Calculations on a Zn atom (bonded to 3 O; 2.81 Å from the defect) at an O vacancy holding two H (charge +2; as one H on metal and a hydroxyl; the missing O was bonded to 2 Ga and 1 Zn; nearest metals Ga at 2.0 Å, Zn at 2.1 Å, Ga at 2.5 Å, Ga at 3.1 Å and In at 3.4 Å) in amorphous InGaZnO4 with r2SCAN (remark: such values missed their lab check; a learned potential made the glass) yield a quadrupole coupling C_Q of ⁶⁷Zn of 51.9 MHz and a field-gradient asymmetry η of 0.29.